Within r2SCAN+U, MnTiVO4 (No. 74) (remark: the magnetic order is undecided) is found to have a net moment of 0.29 μB/atom.

Zr2SnO2(105) (No. 139) was studied in DFT (r2SCAN), where its work function equals 4.19 eV.

Within r2SCAN+rVV10, Sr2ThS4 (No. 122) is found to have a bulk modulus of 69 GPa.

Within r2SCAN+D4, TeO2(10-1) (No. 14) is found to have a surface energy of 0.21 J/m2.

Within DFT (r2SCAN), LiMnSi (No. 129) (remark: the magnetic order is undecided) is found to have a largest atomic moment of 2.51 μB, a magnetisation of 0.00 T, a size of the spin polarisation at Fermi level of 0.00 % and a lead of parallel spins over the best other order of -3 meV per magnetic atom.

PtCu2P2 (No. 2) was studied in r2SCAN+rVV10, where its energy of formation equals -0.38 eV/atom.

CO (No. 62) was studied in the RPA on formation and cohesion (on r2SCAN's orbitals), where its cohesive energy by the RPA equals 5.37 eV per atom and its formation energy by the RPA equals -0.59 eV per atom.

Within DFT (r2SCAN), KLiO2 (P63/mmc) is found to have a density of 2.54 g/cm³, an energy above competing phases of 87 meV/atom and a cohesive energy of 3.34 eV/atom.

YBiO4 (P2/c) (no spin) was studied in r2SCAN+U+rVV10, where its energy of formation equals -2.32 eV/atom.

Within DFT (r2SCAN), CaFeIn3O4 (No. 8) is found to have a density of 6.62 g/cm³, an energy above competing phases of 63 meV/atom and a states at Fermi level of 0.10 per eV per atom.

Within DFT (r2SCAN), LiFeGe (P21/m) is found to have a bulk modulus of 64 GPa.

Within DFT (r2SCAN), NaSrNbVO6 (No. 98) is found to have an energy above competing phases of 43 meV/atom and a states at Fermi level of 0.10 per eV per atom.